Simulation summary

Formula	Space group	Case	Functional	Remark	Result
ordered inverse spinel Zn$_2$SnO$_4$	P4$_1$22, #91	interstitial silicon atom ($\mathrm{Si_{i}}$)	DFT-r2SCAN	the guest may have taken a host atom's site	Bader charge of the Si atom in charge state +4 3.30 e
Si on Mo's site in a stack of monoclinic HfO2(010) between Mo(110) electrodes	-	topmost electrode plane facing the oxide at interface 1, 10 Mo + 1 O ligands, N$_s$ = 9.4×10¹³ cm⁻²	DFT-PBEsol	one site in one model	QTAIM atomic charge of Si -0.42 e